DFT results

formula, case, theory, remark, "shortest adsorbate–surface H–O distance (H of the adsorbate, O of the surface) [angstrom]", net Bader charge of the adsorbed molecule [e]
amorphous SiO2 with 4.1 Si-CH3 per nm², "bis(cyclopentadienyl)ruthenium adsorbed, 1.45 nm² cell", r2SCAN+rVV10, one patch of a glass that a learned potential made; the slab may have a lower form, 2.50, 0.01
"amorphous HfO2 with 6.7 OH per nm², carrying the product of O-H* + Ru(EtCp)(NC4H4) → O-Ru(EtCp)* + pyrrole", "H2 adsorbed, 1.19 nm² cell", r2SCAN+rVV10, one patch of a glass that a learned potential made, 2.49, 0.00
"hydroxylated monoclinic ZrO2(-111), with 4.5 bridging OH per nm², carrying the product of Ru(acac)2(CO)2 → Ru(acac)(CO)2* + acac*", "H2 adsorbed, lateral cell area: 1.33 nm²", r2SCAN+rVV10, the precursor's own reaction is doubtful, 2.64, 0.00
"TiN(111), with a full layer of O in the places of the next N, and H on one O in three, carrying the product of O-H* + Ru(EtCp)2 → O-Ru(EtCp)* + EtCpH", "H2 adsorbed, lateral cell area: 0.93 nm²", r2SCAN+rVV10, the precursor's own reaction is doubtful; the reference surface relaxed to a lower form, 2.45, 0.00